Calculated properties

We ran DFT-r2SCAN on hexagonal LaYO$_3$ (space group #187) and found that its lattice constant a is 6.158 Å, its lattice constant c is 3.149 Å, its density is 4.428 g/cm³, its mean distance to the nearest neighbour is 2.338 Å and its mean distance from Y to its 6 nearest neighbours is 2.313 Å.

When triclinic MgGa$_2$Se$_3$Te (space group #1) is calculated with DFT-r2SCAN, the lattice constant a is 5.836 Å, the lattice constant b is 5.946 Å, the lattice constant c is 6.823 Å, the density is 4.578 g/cm³, the mean distance to the nearest neighbour is 2.476 Å and the mean distance from Se to its 3 nearest neighbours is 2.485 Å.

We ran DFT-r2SCAN on rhombohedral In$_4$SiGe$_3$O$_{14}$ (space group #166) and found that its lattice constant a is 6.859 Å, its lattice constant c is 16.61 Å, its density is 6.842 g/cm³ and its mean distance to the nearest neighbour is 1.912 Å.

We ran DFT-r2SCAN on monoclinic Sr$_6$S$_5$Se (space group #12) and found that its lattice constant a is 7.449 Å, its lattice constant b is 12.90 Å, its lattice constant c is 7.448 Å, its density is 3.764 g/cm³, its mean distance to the nearest neighbour is 3.013 Å and its β of the conventional cell is 109.5 °.